monoclinic Sr2CaSbO6 (#12) | DFT (r2SCAN) | Sr 4d contribution to N(EF) in states per eV per Sr atom: 0.077 | Ca 3d contribution to N(EF) in states per eV per Ca atom: 0.044 | Sb 5s contribution to N(EF) in states per eV per Sb atom: 0.001 | Sb 5p contribution to N(EF) in states per eV per Sb atom: 0.005 | O 2p contribution to N(EF) in states per eV per O atom: 1.04
triclinic In5SnSb3Te (#1) | hybrid DFT (HSE06) | calculated Eg^dir: 0.31 eV | calculated Eg^SOC: 0.09 eV | calculated direct band gap with SOC: 0.09 eV
tetragonal Ca2Au4Ga3Ge (#115) | DFT (r2SCAN) | stiffness coefficient c11: 111 GPa | stiffness coefficient c12: 53.5 GPa | stiffness coefficient c13: 80.2 GPa | stiffness coefficient c33: 123 GPa | stiffness coefficient c44: 21.3 GPa | stiffness coefficient c66: 17.4 GPa
monoclinic VNiIr (#8) | DFT (r2SCAN) | mean Bader charge on vanadium atoms: 1.23 e | mean Bader charge on nickel atoms: -0.18 e | mean Bader charge on iridium atoms: -1.05 e